First-principles data

r2SCAN on HSE06 geometries gives interstitial vanadium (V, which isn't a vacancy) in diamond cubic Si (Fd-3m) (charge +2, spin 3/2, about Td symmetry, nucleus: V with 10 Si at 2.47 to 2.76 Å, part of the defect and with the most spin) an atomic spin population (Voronoi partitioning) of 2.209 electrons.